Calculated properties

Formula & Symmetry & Method & Theoretical density [g/cm^3] & Cohesive energy [eV atom⁻¹] & N(EF) [per eV per atom] \\
\hline
MnFe2GaN4 & I-42m & DFT (r2SCAN) & 5.43 & 4.60 & 0.201 \\